First-principles data

Crystal	Symmetry	System	Theory	Remark	Result
As1 Ga1	F-43m, cubic	uniaxial strain ⊥ (110), zero transverse strain	RPBE	-	true stress at 1.2% tensile strain 1.31 GPa; true stress at 3% tensile strain 3.08 GPa; true stress at 6% tensile strain 5.60 GPa; true stress at 9% tensile strain 7.56 GPa; true stress at 12% tensile strain 9.02 GPa; true stress at 15% tensile strain 10.1 GPa
Ga1 N1	P6_3mc, hexagonal	ordered alloy formed by replacing 1 out of every 8 N atoms with Si, hexagonal wurtzite, P3m1-symmetric Ga8N7Si cell with no net charge, stretched along [0001], free of lateral and shear stress	RPBE	-	true stress at 9.3% tensile strain 16.2 GPa; true stress at 9.6% tensile strain 16.2 GPa; true stress at 10% tensile strain 14.9 GPa
Si	Fd-3m, cubic	uniaxial strain ⊥ (100), zero transverse strain	r²SCAN	-	true stress at 36% tensile strain 29.3 GPa
Al1 N1	P6_3mc, hexagonal	hexagonal wurtzite, one-dimensional strain perpendicular to (11-20), lateral cell dimensions kept constant	r²SCAN	past the first instability in r2SCAN	true stress at 24% tensile strain 51.0 GPa; true stress at 27% tensile strain 51.7 GPa; true stress at 30% tensile strain 51.5 GPa; true stress at 33% tensile strain 50.7 GPa; true stress at 36% tensile strain 49.3 GPa